DFT results

- Bi₂Cl₅F (I4/mmm, tetragonal): PBE (remark: doubtful: the cell and its end members may not have kept one structure) mixing energy relative to BiF₃ and BiCl₃ in the Pm-3m structure 15.52 meV per atom
- Cd4HgS5 (R3m), (11-20) surface, 6.2 Å film: MACE-MPA-0 (machine-learned potential) surface energy σ 0.34 J/m²
- willemite-II Si₃N₄ (I-43d, cubic), V_Si⁰ defect, 28-site supercell, μ_N at the N-rich limit: PBEsol (remark: doubtful: it includes the strain energy of another functional's geometry) formation energy E_f 8.00 eV
- HfTaO4 (P4/mmm), (101) surface, 11.5 Å film: PW91 density of states N(E) averaged over approximately EF ± 0.2 eV 0.543 states/eV per atom